DFT results

formula & symmetry & case & functional & remark & result \\
\hline
YbNi4P2 & P42/mnm & neutral Ni-on-P antisite, 28-atom cell, from the pure elements & HSE & doubtful: it includes the strain energy of another functional's geometry & defect formation enthalpy ΔH_f 3.18 eV \\
(100) Ta4AlGe surface & #97 & 9.4 Å thick film & HSE & - & work function φ 3.67 eV \\
beta-bismuth monoiodide & - & S at the I position (SI) (site 2 of 2), substituted fraction x = 1/12 & r2SCAN+D3(BJ) & - & unit cell dimension a 14.63 angstrom; b-axis length 4.347 angstrom; cell parameter along the c axis 10.66 angstrom; mean dopant–neighbour distance over the 2 closest atoms 2.601 angstrom; ΔV_atom/V_atom -2.696 % \\
Y10In3Te3 & #189 & neutral In-on-Y antisite (InY) (next to 2 In, 3 Te and 10 Y), 32-atom supercell, elemental reference states & r2SCAN+SOC & doubtful: it includes the strain energy of another functional's geometry & defect formation enthalpy ΔH_f 1.16 eV \\
Ga2SeS & - & Sb at the Se position (SbSe) in a sheet, substituted fraction x = 1/8 & HISS & doubtful & ionization energy 6.56 eV \\
(11-20) BaSrPdAl surface & #160 & 11.0 Å thick film & r2SCAN+D3(BJ) & - & density of states N(E) averaged over approximately E_F ± 0.2 eV 0.923 states/eV per atom \\
(010) SrScCuTe3 surface & #11 & 8.4 Å thick film & r2SCAN+rVV10 & - & EA 3.46 eV \\
MgHgZnS3 & #156 & Sb at the Hg position (SbHg) (site 2 of 2), substituted fraction x = 1/6 & r²SCAN & doubtful: the moment doesn't fit the electron count, so bands are partly filled on this k-mesh & net spin magnetisation per cell 0.778 Bohr magnetons; maximum local spin moment 0.085 Bohr magnetons \\
Cd3ZnS4 & Pm & - & CAM-B3LYP & - & theoretical width of the largest electronic gap close to E_F 4.893 eV; theoretical E_gap (HOMO-LUMO) 4.893 eV \\
(100) NbW4Mo surface & #12 & 7.8 Å thick film & HSE & doubtful: it includes the strain energy of another functional's geometry & surface formation energy 3.90 J/m2 \\
Pt5S5Se3Te2 & P3m1 & Bi substituting for Se (site 1 of 3), 1 in 9 & SevenNet-l3i5 (machine-learned potential) & doubtful: it includes the strain energy of another functional's geometry & substitution energy 0.58 eV \\
(110) Ta2Ru3 surface & #139 & 6.7 Å thick film & LDA & doubtful: it includes the strain energy of another functional's geometry & surface formation energy 2.96 J/m2 \\
(11-20) Zr3NbC2N2 surface & #166 & 6.4 Å thick film & r²SCAN & - & density of states N(E) averaged over approximately E_F ± 0.2 eV 0.450 states/eV per atom \\
Ca2AuO2Br & R-3m & (11-20) surface, 5.7 Å film & HSE & - & theoretical bandgap 3.30 eV \\
HfFeRhAl & - & (110) surface slab, ca. 9 Å thick, outermost aluminum exchanged for thallium & HSE12 & - & density of states N(E) averaged over approximately E_F ± 0.2 eV 0.208 states/eV per atom; spin polarisation near the Fermi level 34.16 %; maximum local spin moment 2.620 Bohr magnetons \\
thallium oxychloride & #59 & two-dimensional (2D) nanosheet, thickness of 2 layers & vdW-DF3-opt2 & - & ionization energy 7.63 eV \\